Simulation summary

Q: What does MS0 give for WIr (space group Cmmm, No. 65) (lattice parameters set to VIr values)?
A: The DOS within ~0.2 eV of EF is 0.755 states/eV per atom and the mean Fermi velocity ⟨vF⟩ is 3.947 10⁵ m/s.

Task: estimate the LDA+SOC result for ZrPt5Sb (space group P4/mmm).
Answer: DOS within ~0.2 eV of EF 0.494 states/eV per atom

Task: estimate the PBEsol result for W3NbC4 (space group P-6m2, No. 187).
Answer: DOS within ~0.2 eV of EF 0.310 states/eV per atom, Voigt–Reuss–Hill shear modulus 234.6 GPa, VRH Young's modulus 582.0 GPa, elastic constant C11 635.7 GPa, elastic constant C12 256.6 GPa and elastic constant C13 169.9 GPa

Task: estimate the rev-vdW-DF2 result for In3Sb2 (space group P-3m1, No. 164).
Answer: DOS within ~0.2 eV of EF 0.360 states/eV per atom

Task: estimate the LDA result for Ag2LaCu (space group F-43m).
Answer: DOS within ~0.2 eV of EF 0.593 states/eV per atom and mean Fermi velocity ⟨vF⟩ 4.612 10⁵ m/s

Task: estimate the r²SCAN result for B2 CoGa (space group Pm-3m) (-1% uniaxial strain along [001]) (remark: doubtful: the average over energy may be far from the value at the Fermi level itself, and can even change the other way).
Answer: DOS within ~0.2 eV of EF 0.624 states/eV per atom and mean Fermi velocity ⟨vF⟩ 2.649 10⁵ m/s

Task: estimate the HSE06 result for Ta4Cr3 (space group P6/mmm).
Answer: DOS within ~0.2 eV of EF 0.521 states/eV per atom

Task: estimate the PBEsol result for CaLaNi2Si4 (space group Amm2) (+3% biaxial strain in the (100) plane, other dimensions held).
Answer: DOS within ~0.2 eV of EF 0.435 states/eV per atom, strain energy 21.92 meV per atom and mean in-plane stress σ∥ (positive = tensile) 6.438 GPa